Crystal, Space group, Functional, Remark, Magnetic moment [μB/atom]
La2SmSi2, P4/mbm, r2SCAN+rVV10, 4f moments left out; the magnetic order is undecided, 0.1
Na2AsTe3, "P21/c, no. 14", r2SCAN+rVV10, -, 0.0
In2GeS, "I-42d, no. 122", r2SCANh, -, 0.0
Ca4MnFe3O10, "P21/c, no. 14", r2SCAN+U, -, 0.0